Within B3LYP-D4/C-PCM, the second transition state (TS2) on the pathway in which OH⁻ attacks SiF₃-NHSi(CH₃)₃ (a cluster representing SiCN) in water and breaks its Si–N bond (3 further explicit waters, etchant at 1 mol/L, associative path; at this point: H transfer) is found to have a d(Si–N) for the bond to the leaving group of 1.811 Å and an imaginary frequency magnitude of 356 cm^-1.
Within B3LYP-D4/C-PCM, the fourth intermediate in the aqueous cleavage of the Si-N bond of Si(OSiH3)(NH2)2-NHSiH3 (a cluster model of silicon oxynitride) by H3PO4 with H3O⁺ (3 further explicit waters, etchant at 1 mol/L, its parts already together, associative path; at this point: adduct) is found to have a d(Si–N) for the bond to the leaving group of 1.758 Å.
Within B3LYP-D4/C-PCM, the sixth transition state in the aqueous cleavage of the Si-N bond of Si(NH2)3-N(SiH3)2 (a cluster model of silicon nitride) by water (helped by H3PO4) (3 further explicit waters, etchant at 1 mol/L, associative path; at this point: H transfer) is found to have a d(Si–N) for the bond to the leaving group of 1.915 Å and an imaginary frequency magnitude of 1046 cm^-1.
Within B3LYP-D4/C-PCM, the first transition state in the aqueous cleavage of the Si-N bond of Si(NH2)F2-NHSiH3 (a cluster model of silicon nitride) by OH⁻ with N(CH3)4⁺ (3 further explicit waters, etchant at 1 mol/L, its parts already together, associative path; at this point: Si-O forms and H transfer) (remark: the vibrations don't confirm a saddle) is found to have a d(Si–N) for the bond to the leaving group of 1.691 Å, an imaginary frequency magnitude of 28 cm^-1, a length of the forming Si–O bond of 2.904 Å and a forming bond–leaving group bond angle of 80 °.
the first transition state in the aqueous cleavage of the Si-N bond of Si(NH2)3-NH2 (a cluster model of silicon nitride) by F⁻ (2 further explicit waters, etchant at 1 mol/L, associative path; at this point: Si-F forms) was studied in B3LYP-D4/C-PCM, where its d(Si–N) for the bond to the leaving group equals 1.738 Å, its imaginary frequency magnitude equals 158 cm^-1, its length of the forming Si–F bond equals 2.277 Å and its forming bond–leaving group bond angle equals 81 °.
Within B3LYP-D4/C-PCM, transition state 1 of the aqueous SiF₃-NHSi(OH)₃ + H₃PO₄ reaction (Si-N cleavage, silicon nitride cluster model) (3 further explicit waters, etchant at 1 mol/L, associative path; at this point: Si-O forms) (remark: the vibrations don't confirm a saddle) is found to have a d(Si–N) for the bond to the leaving group of 1.679 Å, an imaginary frequency magnitude of 26 cm^-1, a length of the forming Si–O bond of 2.619 Å and a forming bond–leaving group bond angle of 82 °.
Within B3LYP-D4/C-PCM, the second saddle point along the path for aqueous-phase Si–N cleavage by H₂F₃⁻ in a Si(OH)₂F–NHSiH₃ cluster representing silicon nitride (3 further explicit waters, etchant at 1 mol/L, associative path; at this point: Si-N breaks) is found to have a d(Si–N) for the bond to the leaving group of 2.629 Å and an imaginary frequency magnitude of 69 cm^-1.
Within B3LYP-D4/C-PCM, the SiF₃-N(SiH₃)₂ Si3N4 model cluster at the second transition state of its Si-N bond hydrolysis in pure water (no further explicit waters, etchant at 1 mol/L, associative path; at this point: H transfer) is found to have a d(Si–N) for the bond to the leaving group of 1.895 Å and an imaginary frequency magnitude of 1388 cm^-1.
the second saddle point along the path for aqueous-phase Si–N cleavage by H₂PO₄⁻ in a Si(OH)₂F–NHSiH₃ cluster representing silicon nitride (3 further explicit waters, etchant at 1 mol/L, associative path; at this point: H transfer) was studied in B3LYP-D4/C-PCM, where its d(Si–N) for the bond to the leaving group equals 1.804 Å and its imaginary frequency magnitude equals 813 cm^-1.
the second transition state in the aqueous cleavage of the Si-N bond of Si(OH)3-N(SiH3)2 (a cluster model of silicon nitride) by water (helped by acetic acid) (3 further explicit waters, etchant at 1 mol/L, associative path; at this point: Si-N breaks and H transfer) was studied in B3LYP-D4/C-PCM, where its d(Si–N) for the bond to the leaving group equals 2.061 Å and its imaginary frequency magnitude equals 680 cm^-1.
transition state no. 3 for Si-N bond cleavage of the silicon nitride cluster model SiF₃-NHSiH₃ by aqueous H₃O⁺-assisted acid hydrolysis (6 further explicit waters, etchant at 1 mol/L, associative path; at this point: H transfer) was studied in B3LYP-D4/C-PCM, where its d(Si–N) for the bond to the leaving group equals 1.792 Å and its imaginary frequency magnitude equals 862 cm^-1.
the transition state of the gas-phase silylation Co(Me-amd)2 + Si2H6 → Co(Me-amd)(SiH3) + SiH3N(C(CH3)(NCH3))(CH3) (quartet path; Me-amd: N,N'-dimethylacetamidinate) was studied in ωB97X-D3(BJ), where its length of the forming Si–N bond equals 1.85 Å and its Mayer bond order of the incipient Si···N bond equals 0.77.
IM2 along the aqueous-phase pathway for Si–N bond breaking by the OH⁻ anion in the SiF₃-N(SiH₃)₂ cluster model of silicon nitride (4 further explicit waters, etchant at 1 mol/L, associative path; at this point: adduct) was studied in B3LYP-D4/C-PCM, where its d(Si–N) for the bond to the leaving group equals 1.753 Å, its d(Si–O) of the new bond equals 1.668 Å and its angle of the new bond relative to the bond to the leaving group equals 124 °.
Within B3LYP-D4/C-PCM, the sixth transition state in the aqueous cleavage of the Si-N bond of Si(NHSiH3)F2-NHSiH3 (a cluster model of silicon nitride) by two HF (3 further explicit waters, etchant at 1 mol/L, its parts already together, associative path; at this point: Si-N breaks) is found to have a d(Si–N) for the bond to the leaving group of 3.190 Å and an imaginary frequency magnitude of 55 cm^-1.
Within B3LYP-D4/C-PCM, the third stable intermediate on the aqueous H₃PO₄ pathway for Si-N bond breaking in SiF₃-NHSi(OH)₃ as a cluster model of silicon nitride (3 further explicit waters, etchant at 1 mol/L, associative path; at this point: adduct) is found to have a d(Si–N) for the bond to the leaving group of 1.944 Å.